## 6-atom Rh cluster on the TiN(111) surface terminated with a monolayer of O substituting for the next N layer, most stable 3D or vertical isomer
r²SCAN+rVV10 results
remark: an idealized termination
shortest Rh-Rh distance within the cluster: 2.32 Å
shortest distance to a surface O atom: 2.06 Å
net Bader charge on the cluster: 1.25 e
net Hirshfeld spin moment on the cluster: 5.8 μB
adhesion energy against the free cluster frozen in this shape (positive if bound): 4.43 eV

## monoclinic Ga2O3, point defect V_Ga, 4-fold O-coordinated Ga site, mean distance 1.84 Å, total magnetic moment 2 μB for q = +1 and 1 μB for q = 0
HSE06 hybrid DFT results
remark: the same atoms are lower as another defect; one charge is never the lowest (negative U); such barriers missed their lab check, and real ones can be far lower
Marcus capture barrier (electron capture at charge +1): 0.25 eV

## clean α-Al2O3(0001), surface Al atom (bonded to 3 O, and to I of the adsorbate; 0.4 Å above the adsorbate-free surface's top heavy atom; one of 3 alike) beside reacted HfI4 (split into HfI3 (on Al and O) and I (on Al)), areal coverage of 0.73 per square nanometer
r²SCAN ΔSCF on r²SCAN+rVV10 geometries results
remark: its lab check passed, but had no case like this; other products may be lower
core-level Al 2p3/2 binding-energy shift (relative to the substrate's own line): 0.36 eV
initial-state part of the Al 2p3/2 shift (relative to the substrate's own line): 0.37 eV
final-state (screening) part of the Al 2p3/2 shift (relative to the substrate's own line): -0.01 eV

## calcium rhodium boride Ca2Rh5B4 [Fmmm], r2SCAN-optimized geometry with lattice parameters a < b < c
r2SCAN meta-GGA results
mean Fermi velocity: 4.53 ×10⁵ m/s

## clean Ru(0001), band of the symmetric Ru-N stretch of N bonded to two C and two Ru (mixed with the motion of the slab's own bonds; one mode per cell) at the reacting site before the step NMe2* + H* → HNMe2 (earlier: HNMe2 dissociates at a bond to H), cell area 1.0 nm²
r²SCAN+rVV10 results
remark: not checked against measurements
infrared intensity (per cell, field normal to the surface): 1.7 km/mol

## alpha-quartz SiO2 [P3221], point defect Ga_Si
HSE06 hybrid DFT results
distance from the Ga atom to its nearest neighbour, O (charge +1): 1.74 Å
displacement of the Ga atom from the lattice site (charge +1): 0.24 Å
distance from the Ga atom to its nearest neighbour, O (charge 0): 1.76 Å
displacement of the Ga atom from the lattice site (charge 0): 0.29 Å
distance from the Ga atom to its nearest neighbour, O (charge -1): 1.80 Å
displacement of the Ga atom from the lattice site (charge -1): 0.10 Å

## one F atom replacing one O atom in amorphous In-Ga-Zn oxide (In:Ga:Zn atomic ratio 3:1:1), in place of an O atom that was bonded to four In atoms at 2.12, 2.24, 2.34 and 2.37 Å
DD-PBE0 results
remark: a learned potential made the glass; not checked against measurements; one site in one model; a lower form of another sort isn't counted
reaction energy of filling the O vacancy (negative if favourable) (from ½F2, charge 0 when empty and +1 when filled, Fermi level at the conduction band minimum): -4.28 eV
reaction energy of filling the O vacancy (negative if favourable) (from ½F2, charge +2 when empty and +1 when filled, Fermi level at the conduction band minimum): -3.92 eV

## non-crystalline In–Ga–Zn oxide with [In]:[Ga]:[Zn] = 1:1:2, O atom (bonded to 2 Ga and 2 Zn; 3.09 Å from the defect) at an O vacancy holding one H (charge -1; as H on metal; the missing O was bonded to 1 In and 2 Zn; nearest metals Zn at 1.6 Å, Zn at 1.9 Å, In at 2.0 Å, Zn at 3.0 Å and Zn at 3.1 Å)
LAK on r²SCAN geometries results
remark: such values missed their lab check; a learned potential made the glass; it may ionize in a larger cell; metals trap two of the electrons, and in HSE06 such forms are almost never as stable as charge +1
quadrupole coupling C_Q of ¹⁷O: 2.67 MHz

## diamond cubic Si [Fd-3m], Ga on Si's site next to a vacancy of Si, charge 0, spin 1/2, about Cs symmetry, nucleus: Si with 3 Si at 2.37 to 2.44 Å, 3.73 Å from the atom with the most spin, mean of 2 alike
DD-PBE0 on HSE06 geometries results
net spin on the atom (in its Voronoi cell): 0.048 electrons

## La-Mg-Bi compound La3MgBi5 [P63/mcm], at the r2SCAN equilibrium geometry
r²SCAN + spin-orbit coupling results
remark: without dispersion, so weakly bound layers or chains may lie too far apart
mean Fermi velocity: 3.26 ×10⁵ m/s

## the gas-phase dissociation IMe⁺ → C4H5N2 (SMILES C[N+]1=[C-][N]C=C1) + CH3⁺, parent molecule: 1,3-dimethylimidazol-2-ylidene
ωB97M-V//ωB97X-D3(BJ) results
remark: not checked against measurements
dissociation energy at 0 K: 5.22 eV

## gas-phase dissociation ZnCl(dmae) → ZnCl + dmae, dmae: 2-dimethylaminoethoxo
PBE0-D3(BJ)//ωB97X-D3(BJ) results
remark: not checked against measurements
bond dissociation energy at 0 K: 3.97 eV

## cyclo[CH2CH2CH2CHCH]* ⟶ cyclo[CH2CH2CHCHCH]* + H* on Mo3Si(110) with Si termination
harmonic transition-state theory on optB88-vdW//rev-vdW-DF2 results
remark: the same calculation in rev-vdW-DF2 missed its lab check on barriers
log10 of the forward rate constant in s⁻¹ (200 °C): 5.7
log10 of the forward rate constant in s⁻¹ (300 °C): 7.0
log10 of the forward rate constant in s⁻¹ (400 °C): 8.0
log10 of the backward rate constant in s⁻¹ (300 °C, per site at unit coverages): 8.7
log10 of the reaction probability per collision from the gas (300 °C): -3.9

## HfF4(100) surface with one added formula unit of HfF4, reaction Hf(CH3)* + 3 F* → HfF3(CH3)(g) at the added Hf atom (originally bonded to 6 F), 1.52 nm² surface cell
ωB97M-V//r²SCAN+rVV10 results
remark: not checked against measurements
desorption energy of the etch product: 2.07 eV

## InGaZnO4 [P2/m], Se on O's site, Ga and Zn ordered in rows, charge +3, spin 1/2, on the O site with 1 Ga and 3 In at a mean 2.15 Å, about C1 symmetry, nucleus: Zn with 4 O at 1.94 to 2.15 Å, 2.92 Å from the atom with the most spin
PBEsol on HSE06 geometries results
remark: this charge is never the stable one; the isotropic part lacks core polarization
isotropic ⁶⁷Zn hyperfine coupling a: -3.90 MHz
axial ⁶⁷Zn hyperfine coupling b (A∥ = a + 2b): 0.44 MHz

## the aqueous oxidation of the Ge-H bond of Ge(GeH3)(OH)2-H (a cluster model of germanium) by HO2⁻, 3 further explicit waters, etchant at 1 mol/L, an alternative to the lowest path found, one-step oxidation
PBE0-D3(BJ)/SMD//B3LYP-D4 results
remark: this method missed its lab check; ωB97M-V's barriers for Ge and SiGe are far above those from measured etch rates
Gibbs energy barrier at 25 °C (largest rise from the reactants or any minimum reached first): 100.9 kJ/mol